Y<sub>2</sub>MnGa<sub>8</sub> (P4/mmm, tetragonal) by r²SCAN => gallium 4p occupation number per atom 2.0, Ga 4p-band center vs. E<sub>F</sub> (occupied states) -3.28 eV
Pt<sub>5</sub>AuP (P4/mmm, tetragonal) by r²SCAN => density of states at the Fermi level with spin-orbit coupling 0.64 per eV per atom
Sr<sub>3</sub>Ga<sub>3</sub>Al<sub>2</sub> (Cmcm, orthorhombic) by r²SCAN => average QTAIM charge of Sr 1.28 e, average QTAIM charge of Ga -1.40 e, average QTAIM charge of Al 0.17 e
Nb<sub>4</sub>VSi<sub>3</sub> (I4/mcm, tetragonal) by r²SCAN => plasma frequency 2.52 eV, √⟨v_F²⟩ 3.09 ×10⁵ m/s, ρ<sub>0λ</sub> product 26.1 ×10⁻¹⁶ Ω m², minimum plasma frequency 2.51 eV, largest principal value of ω<sub>p</sub> 2.53 eV, ρ<sub>0λ</sub> along the best axis 25.2 ×10⁻¹⁶ Ω m²
MgRhIr2B (P4/mmm) by r²SCAN => rhodium 4d occupation number per atom 8.3, Rh 4d-band center vs. E<sub>F</sub> (occupied states) -2.75 eV, iridium 5d occupation number per atom 8.0, Ir 5d-band center vs. E<sub>F</sub> (occupied states) -2.93 eV, boron 2p occupation number per atom 2.6, B 2p-band center vs. E<sub>F</sub> (occupied states) -5.19 eV
La<sub>2</sub>Mg<sub>4</sub>IrPd (Amm2, orthorhombic) by r²SCAN => L* value 79, a* coordinate in CIELAB color space -1, CIELAB b* 3, CIELAB chroma 3
BaNi<sub>2</sub>Ir (R-3m, rhombohedral) by r²SCAN => interband part of Im ε(ω) at a photon energy of 3 eV 11, interband part of Im ε(ω) at a photon energy of 5 eV 4.7
La<sub>4</sub>Ni (I4/m, tetragonal) by r²SCAN => electronic density of states at the Fermi level N(E<sub>F</sub>) 0.98 per eV per atom
Sr<sub>2</sub>PtGa<sub>3</sub>Al<sub>4</sub> (P-4m2, tetragonal) by r²SCAN => aluminum 3p occupation number per atom 2.2, Al 3p-band center vs. E<sub>F</sub> (occupied states) -3.40 eV
Y<sub>2</sub>RuAuAl<sub>4</sub> (Amm2, orthorhombic), Ru-99 Mossbauer data by r²SCAN => chemical isomer shift of Ru relative to ruthenium metal -0.17 mm/s, quadrupolar coupling constant at the Ru nucleus -0.08 mm/s, electric field gradient (EFG) V<sub>zz</sub> at ruthenium nuclei -1.02 ×10²¹ V/m², Ru quadrupolar asymmetry parameter η<sub>Q</sub> 0.41
Li<sub>17</sub>Ag<sub>3</sub>Sn<sub>6</sub> (P31m, trigonal) by r²SCAN => interband part of Im ε(ω) at a photon energy of 3 eV 11, interband part of Im ε(ω) at a photon energy of 5 eV 5.7
C7H12AgN5S3 (P-1) by r²SCAN+rVV10 => electron DOS effective mass 3.8 m_e, effective density of states at the conduction band edge at 300 K 1.8e+20 cm⁻³, energy separation to the next conduction band 0.12 eV, valence-band hole effective mass 5.0 m_e, m<sub>dh</sub>* 5.3 m_e, effective density of states at the valence band edge at 300 K 3.1e+20 cm⁻³
Hf2ZnSi (P21/m) by r²SCAN => avg. Im ε<sub>inter</sub> for λ from 800 to 2500 nm 23
SrGdCuTe<sub>2</sub>S (Cmcm, orthorhombic) by r²SCAN+rVV10 => electron DOS effective mass 0.55 m_e, effective density of states at the conduction band edge at 300 K 1e+19 cm⁻³, energy distance to the next-lowest conduction band with the same spin orientation 0.59 eV, valence-band hole effective mass 0.45 m_e, m<sub>dh</sub>* 0.96 m_e, effective density of states at the valence band edge at 300 K 2.4e+19 cm⁻³
CsRb2CdF5 (Immm) by r²SCAN => mean atomic volume 20.9 A^3/atom
Sc3OsC4 (Immm) by r²SCAN => modulus of rigidity 127 GPa, Young modulus 316 GPa, Poisson's coefficient ν 0.24, density ρ 6.72 g cm⁻³, bulk modulus under hydrostatic loading 197 GPa, universal elastic anisotropy index 0.28
Mg4Ga2Sn3 (P-1) by HSE => theoretical band gap 0.00 eV
AgMo<sub>3</sub>O<sub>6</sub>(PO<sub>4</sub>)<sub>2</sub> (P2<sub>1</sub>/m, monoclinic) by r²SCAN+U => C46 -4.1 GPa
half-Heusler LiAuSb by r²SCAN => electronic density of states at the Fermi level N(E<sub>F</sub>) 0.40 per eV per atom
RbAgPaTe3 (Cmcm) by r²SCAN+rVV10 => rubidium 4p occupation number per atom 6.0, rubidium 4p band centre (filled states only, valence band top at zero) -11.74 eV, silver 4d occupation number per atom 9.8, silver 4d band centre (filled states only, valence band top at zero) -4.67 eV, protactinium 6d occupation number per atom 2.6, protactinium 5f occupation number per atom 1.9
FrCoBr<sub>3</sub> (P6<sub>3</sub>/mmc, hexagonal) by r²SCAN+U+rVV10 shifted to the HSE06 gap => optical absorption edge at 1 μm⁻¹ (direct transitions only) 3.94 eV, theoretical absorption onset relative to the band gap 0.11 eV, optical absorption edge at 10 μm⁻¹ (direct transitions only) 4.37 eV, α at 589 nm (direct transitions only) 0.00 per μm, ideal solar cell efficiency η (thickness L = 0.5 μm, direct absorption) 0.1 %
LiErSeS (R3m) by r²SCAN => electron DOS effective mass 1.2 m_e, effective density of states at the conduction band edge at 300 K 3.3e+19 cm⁻³, energy separation to the next conduction band 2.85 eV, valence-band hole effective mass 0.99 m_e, m<sub>dh</sub>* 2.7 m_e, effective density of states at the valence band edge at 300 K 1.1e+20 cm⁻³
BiSbO<sub>3</sub> (Pnnm, orthorhombic) by r²SCAN+rVV10 => B/G 2.19, longitudinal speed of sound 2.85 km/s, speed of sound (transverse waves) 1.52 km/s, average elastic wave velocity v<sub>m</sub> 1.70 km/s, Debye temperature 195 K, minimum lattice thermal conductivity κ<sub>min</sub> 0.49 W/m-K
NiPS<sub>3</sub> (C2/m, monoclinic) by HSE => theoretical band gap 2.94 eV [observed: band gap = 1.6 eV (monoclinic, approximate)]